First-principles data

We ran VASP (PBEsol) on WSe2, doped with 10^17.1 cm⁻³ Ta, grown at 1000 °C with anion share 0.3 and found that its log₁₀(p/cm⁻³) is 17.02, its log₁₀ of the solute saturation concentration in cm⁻³ is 21.16 and its dopant supersaturation is -1.60 eV.